The reaction RuO4 → RuO2* + O* + O* (in which further bonds part too) on bare TiN(100) (1.16 nm² cell) was studied in optB88-vdW//r2SCAN+rVV10 (remark: r2SCAN+rVV10 missed its lab check on barriers; a higher saddle may lie on the way; other bonds change too), where its transition-state energy relative to the separated reactants equals -6.07 eV.

Within ωB97M-V//ωB97X-D3(BJ), the gas-phase dissociation CoF(CO)2 → Co(CO)2 + F (remark: not checked against measurements; the double hybrid and the other functionals disagree) is found to have a bond cleavage energy at 0 K of 4.69 eV.

fluorine incorporated in place of oxygen in an amorphous InGaZnO4 network quenched at 270 kelvin per picosecond (O site, d(O–Zn) = 1.87, 1.98 Å and d(O–In) = 2.08, 2.22 Å in the defect-free cell, E_F = E_CBM, chemical potentials from ½F2 and ½O2) was studied in hybrid DFT (HSE06) (remark: a learned potential made the glass; not checked against measurements; one site in one model), where its charged-state formation energy (q = +1) equals -0.50 eV.

Within PBE0-D3(BJ)/SMD//B3LYP-D4, the Si(NHSiH3)(NH2)2-NHSiH3 + H2O reaction in aqueous solution (Si–N cleavage, silicon nitride cluster model) (3 additional explicit water molecules, pure water, associative mechanism) (remark: this method missed its lab check; the change with temperature is unreliable; ωB97M-V's Si-N barriers are far below those from measured etch rates) is found to have a base-10 logarithm of the per-bond Eyring rate (s⁻¹) in neat water at 80 °C of 0.4 and a base-10 logarithm of the per-bond Eyring rate (s⁻¹) in neat water at 160 °C of 1.1.

The intrinsic stacking fault on (111) in InSb (F-43m) (under 2% tensile biaxial strain in the plane) was studied in PBEsol on r2SCAN geometries, where its electron potential energy discontinuity at the fault, positive if higher on the cation-face side equals 0.009 eV.

Within transition-state theory on rev-vdW-DF2//r2SCAN+rVV10, the reaction O-H* + MoOF4 → O-MoOF3* + HF at a full inhibitor layer of bis(dimethylamino)dimethylsilane (bound by SiMe2(NMe2)2 + H* → SiC4H12N* + C2H7N; 1.8 per nm²), less one molecule per cell, on amorphous Al2O3 with 7.2 OH per nm² (1.11 nm² cell, gas at 10 Pa) (remark: not checked against measurements; its electronic state is in doubt; one patch of a glass that a learned potential made; the slab has a lower form; with estimated vibrations) is found to have a log10 of the reactive uptake coefficient at 400 °C of -0.1.

the reaction MoCp(CO)2(NO)* + O* → Mo(CO)2(NO)* + cyclo[CH(O)CHCHCHCH]* on Mo(111) was studied in harmonic transition-state theory on RPBE//rev-vdW-DF2 (remark: only an estimate, as no saddle converged), where its log10 of the forward reaction rate per site in s⁻¹ at unit coverages and 200 °C equals -13.3, its log10 of the forward reaction rate per site in s⁻¹ at unit coverages and 300 °C equals -8.9, its log10 of the forward reaction rate per site in s⁻¹ at unit coverages and 400 °C equals -5.8 and its log10 of the reverse reaction rate per site in s⁻¹ at unit coverages and 300 °C equals -0.3.

Within ωB97X-D3(BJ), gaseous GeMe2(NMe2)⁻ (singlet, anion of: (dimethylamido)dimethylgermanium) is found to have a zero-point energy E_ZP of 4.145 eV.

Within r2SCAN+rVV10, the etch step (*Si)GeI3 + I(g) → *Si• + GeI4(g) (I• breaking the last Ge-Si back bond, from the Ge side) on H-terminated Si(111) with one H per top-layer Si atom (surface unit cell of 1.15 nm²) (remark: not checked against measurements; without the halogen atom's spin-orbit coupling) is found to have a ΔE_rxn (separated reactants → separated products) of -0.02 eV.

gas-phase PtO(OH) fragmentation yielding PtO and OH was studied in B2GP-PLYP-D3(BJ)//ωB97X-D3(BJ) (remark: not checked against measurements; spin-contaminated), where its bond cleavage energy at 0 K equals 3.17 eV.

benzene adsorbed on hydroxylated monoclinic ZrO2(-111), with 4.5 bridging OH per nm² (molecularly adsorbed at 0.75 per nm²) was studied in r2SCAN+rVV10, where its deformation energy of the surface equals 0.05 eV, its distortion energy of the adsorbate, E_dist,ads equals 0.01 eV, its ΔE_int of the deformed adsorbate and slab equals -0.84 eV and its adsorption energy contribution from nonlocal vdW correlation equals -0.41 eV.

Pyridine adsorbed on clean Pt(111) (1.07 nm² surface unit cell) was studied in r2SCAN+rVV10 (remark: its electronic state is in doubt), where its energy of molecular adsorption, with negative values meaning bound equals -2.09 eV.

[SnCl2(OH)4]²⁻ + H⁺ + Cl⁻ ⇌ [SnCl3(OH)3]²⁻ + H2O in water was studied in r2SCAN-D4/SMD//B3LYP-D4 with 12 explicit outer waters (remark: not checked against measurements, and ωB97M-V/SMD's mean absolute error on binding constants is 1.8 log units), where its logarithmic equilibrium constant log K at 25 °C equals 1.9.

Within LAK on r2SCAN geometries, an O atom (bonded to 3 In and 1 Zn; 3.68 Å from the defect) at an O vacancy (charge 0; the missing O was bonded to 3 In; nearest metals In at 1.3 Å, In at 2.2 Å, In at 3.0 Å, Zn at 3.3 Å and In at 3.3 Å) in amorphous In-Ga-Zn oxide (In:Ga:Zn = 5:1:6) (remark: such values missed their lab check; a learned potential made the glass; includes a lasting rearrangement of the glass; the sign means little, as η is near 1) is found to have a C_Q(¹⁷O) of 1.24 MHz.

a freestanding (0001)-oriented film of wurtzite ZnO (P63mc, 3 cation layers thick) (2×2 cell, with 1 × (O²⁻ added on the positive face and O²⁻ taken off on the negative face) per 36 Å² cell) was studied in r2SCAN+rVV10 (remark: not checked against measurements; the k-mesh can miss a band edge), where its IP of the P+ surface equals 6.00 eV, its ionization energy (IE) at the face with negative polarization charge equals 6.16 eV, its electron affinity of the positive polar surface equals 5.42 eV, its χ (P⁻ surface) equals 5.58 eV and its theoretical electronic band gap (counting any surface states) equals 0.58 eV.

A surface O atom (bonded to Si, and to Si of the adsorbate; 0.5 Å below the adsorbate-free surface's top heavy atom; one of 3 alike) beside the adsorbed product of the step O-H* + (O)2SiCl2* → (O)3SiCl* + HCl (earlier: SiCl4 binds at O-H and loses Cl as HCl, then the grafted group loses Cl as HCl to another O-H) on amorphous SiO2 surface with OH at an areal density of 4.1 nm⁻² (surface coverage 0.69 nm⁻²) was studied in r2SCAN on r2SCAN+rVV10 geometries (remark: one small patch, and a learned potential made the glass; the surface is metastable, as it has a lower form; the product may have lower forms), where its ground-state Bader charge of O equals -1.60 e and its final-state partial charge on O from Bader analysis, including the charge of the core hole equals -0.89 e.

gaseous RhCp(NH3) (name: ammine(cyclopentadienyl)rhodium) was studied in PBE0-D3(BJ)//ωB97X-D3(BJ) (remark: not checked against measurements; the ion is at best metastable; a dipole-bound anion wouldn't show in this basis), where its adiabatic electron affinity (rearranged anion) equals 0.05 eV.

Within DFT-LDA, monoclinic Hf0.5Zr0.5O2 (P21/c) (lattice-matched to the polar phase's (101) plane under +2% biaxial strain, own minimum-energy orientation, cation disorder from a single Hf16Zr16O64 SQS) (remark: not checked against measurements) is found to have a theoretical electronic band gap of 4.10 eV.

the reactant complex of the gas-phase reaction Hf(CH3)2Cp2 + SiF(OH)(OSiH3)2 → Hf(OSiF(OSiH3)2)(CH3)2Cp + CpH (singlet; second reactant: a molecular model of a silanol beside a fluoride; surface modeled: silica) was studied in ωB97M-V//ωB97X-D3(BJ) (remark: not checked against measurements), where its relative enthalpy at 298 K (vs. separated reactants) equals -28.6 kJ/mol.

tetragonal (P42/nmc) HfO2 (clamped to the polar phase's (001) plane at +1% biaxial strain, in its own lowest orientation) was studied in DFT (PBEsol) (remark: not checked against measurements), where its tr(ε_∞)/3 equals 5.14.

Within PBE0-D3(BJ)//ωB97X-D3(BJ), the gas-phase dissociative electron attachment e⁻ + SbCl2(OEt) → SbCl(OEt)⁻ + Cl (remark: not checked against measurements) is found to have a thermodynamic threshold energy at 0 K of 2.09 eV.

the (10-10) 180° domain wall in R3c LiTaO3 (X wall, -3% biaxial strain in the (0001) plane) was studied in LDA on r2SCAN+rVV10 geometries (remark: not checked against measurements; the cell's two walls differ), where its domain wall formation energy per unit area equals 101.4 mJ/m² and its energy barrier for domain-wall motion by one step, per unit area equals 33.6 mJ/m².

Within transition-state theory on rev-vdW-DF2//r2SCAN+rVV10, the reaction C4H12NSi* + H2O → C4H13NOSi + H* at a full inhibitor layer of bis(dimethylamino)dimethylsilane (bound by SiMe2(NMe2)2 → SiC4H12N* + C2H6N*; 1.3 per nm²) on clean W(110) (1.48 nm² surface unit cell, gas-phase pressure of 10 Pa) (remark: r2SCAN+rVV10 missed its lab check on layers' densities and losses; the loss may only thin the layer) is found to have a log10 of net reaction events per site per second at 150 °C, disregarding competing reactions of -2.1, a log10 of net reaction events per site per second at 250 °C, disregarding competing reactions of 1.3, a log10 of net reaction events per site per second at 350 °C, disregarding competing reactions of 1.4 and a log10 of net reaction events per site per second at 450 °C, disregarding competing reactions of 1.3.

Within rev-vdW-DF2//r2SCAN+rVV10, AlCl3 on the SrO-terminated, hydroxylated tetragonal SrTiO3(001) surface (3.3 nm⁻² OH bridging two Sr atoms, 3.3 nm⁻² lattice OH) (molecularly adsorbed at 0.83 per nm²) (remark: not checked against measurements; the real surface's reconstruction is left out; counts from the monomer, though the vapour can be largely dimers; the surface is metastable, as it has a lower form) is found to have a ΔE_ads (negative means binding) of -3.80 eV.